protonolysis reaction NbCl3I2(g) + HI(g) → NbCl2I3(g) + HCl(g) by ωB97X-D3(BJ) → Nb–Cl bond distance (reacting bond, first reactant) 2.26 Å, Nb-Cl Mayer BO (reacting bond, reactant 1) 1.14, atomic charge of Nb in the first reactant from Hirshfeld population analysis 0.61 e, H–I bond length (reacting bond, second reactant) 1.61 Å, Mayer's bond order for the reacting hydrogen-iodine bond in the second-listed reactant 0.99
prereaction complex for the ligand exchange Nb(CH3)3Cl2(g) + Zn(C2H5)2(g) → Nb(C2H5)(CH3)3Cl(g) + Zn(C2H5)Cl(g), singlet state by ωB97X-D3(BJ) → niobium–chlorine distance for the bond that the reaction cleaves 2.34 Å, Mayer bond order of the reaction's scissile Nb–Cl bond 1.06, zinc–carbon distance for the bond that the reaction cleaves 1.96 Å, Mayer bond order of the reaction's scissile Zn–C bond 0.96, Nb–C distance (bond formed in the reaction) 4.01 Å, Nb-C Mayer bond order (bond formed by the reaction) 0.00